Calculated properties

With WC, we obtain for a N2TaW(100) slab (Pmn21, No. 31) (7.6 Å film) an E_vac − E_F of 3.6 eV.

With r2SCAN meta-GGA, we obtain for the (010) surface of Ga2AlAs3 (Cmc21) (10.4 Å film) a mean nearest-neighbour (NN) spacing of 2.417 Å, a vertical distance between the film's topmost and bottommost nuclei of 8.593 Å and a closest atom–atom distance of 2.357 Å.

With DFT (PBE), we obtain for B3In2N5 (Imm2, No. 44) a calculated largest eigenvalue gap in the neighborhood of the Fermi level of 1.327 eV and a calculated occupied-unoccupied gap of 1.327 eV.

With r2SCAN meta-GGA, we obtain for STeW (C2/m, No. 12) (remark: doubtful) an effective mass of electrons of 0.47 m_0.

Calculations on C_N (site 1 of 2) in beta-trisilicon tetranitride (P63/m, No. 176) (6.25% C) with PBE0@PBE yield a calculated largest eigenvalue gap in the neighborhood of the Fermi level of 2.464 eV, a calculated occupied-unoccupied gap of 2.381 eV, a total spin moment per cell of 1 μB and a largest on-site spin moment of 0.227 μB. Experiment gives undoped Si3N4 (amorphous) a band gap of 5.0 eV (approximate value).

Calculations on a t-tellurium(0001) slab (9.9 Å film) with DFT (PBEsol) yield a mean nearest-neighbour (NN) spacing of 2.797 Å, a vertical distance between the film's topmost and bottommost nuclei of 7.290 Å and a closest atom–atom distance of 2.723 Å.

Calculations on a sheet of In2TeSe (P63mc) (2 layers) with r2SCAN+D3(BJ) yield an effective mass of electrons of 0.17 m_0.

Calculations on Li3Mg5 (Im-3m, No. 229) with DFT (PBE) yield a bulk modulus B_0 of 27 GPa.